[GFN1-xTB (tight binding)] TiSeS in #164, neutral vacant Ti site (Va_Ti) (next to 6 Se), 24-atom supercell (remark: doubtful: it relaxed to a cell whose proportions differ from the given one's by over 8%): density of electronic states g(E) within roughly 0.4 eV on either side of the Fermi level = 0.950 states/eV per atom
[GFN1-xTB (tight binding)] Si4Ge3C in #160, Co substituting for Si (Co_Si) (site 2 of 2), +3% biaxial strain in the (111) plane, 1/16 doping: density of electronic states g(E) within roughly 0.4 eV on either side of the Fermi level = 0.360 states/eV per atom